Simulation summary

- tungsten trioxide (001) covered by CuBSe2(101): r²SCAN+rVV10 with HSE06 band edges valence band lineup (film measured from the substrate) 1.92 eV, conduction band lineup (film measured from the substrate) 2.60 eV
- TiPtSn(110) covered by titanium disulfide (0001): r²SCAN+rVV10 with HSE06 band edges valence band lineup (film measured from the substrate) 0.21 eV, conduction band lineup (film measured from the substrate) -0.38 eV
- Pnma YScO3(110) on C2/c Ta2O5(100): r²SCAN+rVV10 with HSE06 band edges valence band lineup (film measured from the substrate) 0.07 eV, conduction band lineup (film measured from the substrate) 1.68 eV
- RbLaS2(10-14) covered by potassium auride oxide (110): r²SCAN+rVV10 with HSE06 band edges valence band lineup (film measured from the substrate) -0.48 eV, conduction band lineup (film measured from the substrate) -2.50 eV
- Ca3BN3(110) covered by Zn2PN3(100): r²SCAN+rVV10 with HSE06 band edges valence band lineup (film measured from the substrate) -1.16 eV, conduction band lineup (film measured from the substrate) 1.76 eV
- tantalum oxynitride (100) covered by silver hexafluorotantalate (001): r²SCAN+rVV10 with HSE06 band edges valence band lineup (film measured from the substrate) -1.32 eV, conduction band lineup (film measured from the substrate) 0.80 eV
- tetragonal barium titanate (110) covered by molybdenum trioxide (100): r²SCAN+rVV10 with HSE06 band edges valence band lineup (film measured from the substrate) -2.35 eV, conduction band lineup (film measured from the substrate) -2.43 eV
- thulium oxyiodide (001) covered by zinc oxide (11-20): r²SCAN+rVV10 with HSE06 band edges (remark: 4f levels left out) valence band lineup (film measured from the substrate) 0.29 eV, conduction band lineup (film measured from the substrate) -1.20 eV
- F-43m InSb(110) on Pnnm In4Te3(010): r²SCAN+rVV10 with HSE06 band edges valence band lineup (film measured from the substrate) 0.28 eV, conduction band lineup (film measured from the substrate) -0.09 eV
- I-42d AgInS2(110) on I-42d CdSiAs2(110), fit 3: r²SCAN+rVV10 (remark: this method missed its lab check) valence band lineup (film measured from the substrate) -0.55 eV, conduction band lineup (film measured from the substrate) -0.87 eV
- I-42d CdSiAs2(110) on I-42d MgGeAs2(110): r²SCAN+rVV10 with HSE06 band edges (remark: not checked against measurements) valence band lineup (film measured from the substrate) 0.12 eV, conduction band lineup (film measured from the substrate) 0.06 eV
- zinc telluride (100) covered by CdZnTe2(001) [zincblende (100)], fit 2: r²SCAN+rVV10 with dielectric-dependent hybrid r²SCAN band edges (remark: not checked against measurements) valence band lineup (film measured from the substrate) -0.04 eV, conduction band lineup (film measured from the substrate) -0.53 eV
- lead sesquioxide (100) covered by cadmium telluride (110): r²SCAN+rVV10 with HSE06 band edges valence band lineup (film measured from the substrate) 1.67 eV, conduction band lineup (film measured from the substrate) 0.97 eV
- GST124(0001) covered by hafnium trisulfide (001): r²SCAN+rVV10 with HSE06 band edges valence band lineup (film measured from the substrate) -2.04 eV
- gallium phosphide (110) covered by calcium peroxide (001): r²SCAN+rVV10 with HSE06 band edges valence band lineup (film measured from the substrate) -1.18 eV, conduction band lineup (film measured from the substrate) 1.72 eV
- Fm-3m SrF2(111) on P-3m1 MgAl2C2(0001): r²SCAN+rVV10 with HSE06 band edges valence band lineup (film measured from the substrate) -6.93 eV, conduction band lineup (film measured from the substrate) -0.38 eV